Simulation summary

LDA run on SrCuNiP2 (strontium copper nickel phosphide) in #119, Zn substituting for Ni (Zn(Ni)), 1 out of 5 (remark: doubtful: it includes the strain energy of another functional's geometry) finished: substitution energy = 1.05 eV
rVV10 run on VSb2Se4 in #2, Ti substituting for vanadium (Ti(V)) (site 1 of 2), 1 out of 4 finished: substitution energy = -0.65 eV
r2SCAN run on Hf5C4O in #12, B substituting for C (B(C)) (site 1 of 2), 1 out of 12 finished: substitution energy = 1.08 eV
r2SCAN run on BaSiO3 in #19, Se substituting for O (Se(O)) (site 2 of 3), 1 out of 24 finished: substitution energy = 3.64 eV